First-principles data

1. Cu [Fm-3m], N-S pair (interstitial N and S on Cu's site), 108-site supercell: RPBE on rescaled r2SCAN geometries (remark: not checked against measurements) maximum binding energy among the configurations examined (attraction positive) 0.162 eV